Computed values

We ran PBEsol on a (010) film of Ta2O5 (about 13 Å thick) and found that its calculated bandgap energy is 0.9 eV.

When Ti2TaNbO8 (space group Pm) is calculated with PBEsol, the calculated bandgap energy is 0.0 eV.